Crystal; Symmetry; Theory; Formation energy [eV/atom]
Li2Ni5O10; C2/m; r2SCAN+U; -1.11